Formula & Space group & Functional & Plasma energy ħω_p [eV] & Fermi-surface rms average of v$_F$ [×10⁵ m/s] & ρ$_{0λ}$ product [×10⁻¹⁶ Ω m²] & Lowest plasma frequency ω$_p$ [eV] & Largest principal value of ω$_p$ [eV] & Resistivity × MFP along the best axis [×10⁻¹⁶ Ω m²] \\
\hline
Ba$_2$Pd$_3$Ga & Cmcm & r²SCAN & 2.73 & 4.55 & 32.7 & 1.20 & 3.66 & 18.8 \\